First-principles data

Task: estimate the r²SCAN+U result for AsClCo$_2$O$_4$ (P2$_1$/m) (at 300 K).
Answer: median mean free path of heat-carrying phonons 38 nm, median v$_g$ (heat carriers) 2.7 km s⁻¹ and median lifetime of the phonons responsible for heat conduction 10 ps

Task: estimate the r2SCAN result for barium tin oxide (Ba$_4$Sn$_3$O$_{10}$) (I4/mmm).
Answer: mean linear thermal expansivity at 1000 K 11.0 ppm/K and mean linear thermal expansivity at 1300 K 11.1 ppm/K

Task: estimate the r²SCAN+SOC result for hole carriers in barium calcium tin selenide (Ba$_2$CaSnSe$_4$) (P2/m).
Answer: Seebeck coefficient at 600 K and a carrier concentration of 1e+18 cm⁻³ 680 μV K⁻¹, Seebeck coefficient at 600 K and a carrier concentration of 1e+19 cm⁻³ 482 μV K⁻¹, Seebeck coefficient at 600 K and a carrier concentration of 1e+20 cm⁻³ 293 μV K⁻¹ and Seebeck coefficient at 600 K and a carrier concentration of 1e+21 cm⁻³ 129 μV K⁻¹

Q: What does HSE06+SOC give for free carriers (electrons) in vanadium(V) oxide (Fdd2)?
A: The Seebeck coefficient at 600 K and a carrier concentration of 1e+18 cm⁻³ is -756 μV K⁻¹, the Seebeck coefficient at 600 K and a carrier concentration of 1e+19 cm⁻³ is -557 μV K⁻¹, the Seebeck coefficient at 600 K and a carrier concentration of 1e+20 cm⁻³ is -359 μV K⁻¹ and the Seebeck coefficient at 600 K and a carrier concentration of 1e+21 cm⁻³ is -164 μV K⁻¹.

Q: What does r²SCAN+rVV10 give for mercury zinc selenide (HgZnSe$_2$) (Cm)?
A: The nearest-neighbour Zn–Se distance is 2.43 Å and the nearest-neighbour Hg–Se distance is 2.65 Å.

Q: What does r²SCAN+rVV10 give for Ba$_2$Br$_2$O (Ibam) (at 300 K)?
A: The frequency below which phonons contribute 50% of κ$_L$ in 100 nm grains is 41 cm⁻¹ and the frequency below which phonons contribute 90% of κ$_L$ in 100 nm grains is 309 cm⁻¹.

Q: What does HSE06+SOC give for Ca4GeP4 (P42/nmc)?
A: The relaxation-time-normalized electrical conductivity of the undoped crystal parallel to the a axis at 600 K is 0.0029 ×10¹⁸ per Ω m s, the relaxation-time-normalized electrical conductivity of the undoped crystal parallel to the a axis at 900 K is 0.069 ×10¹⁸ per Ω m s, the c-axis electrical conductivity per relaxation time σ/τ of the undoped material at 600 K is 0.0014 ×10¹⁸ per Ω m s and the c-axis electrical conductivity per relaxation time σ/τ of the undoped material at 900 K is 0.035 ×10¹⁸ per Ω m s.

Task: estimate the r²SCAN+rVV10 and r²SCAN result for Ag2ZnSnTe4 (I-4).
Answer: 16 component of the elastic stiffness tensor in Voigt notation 0.4 GPa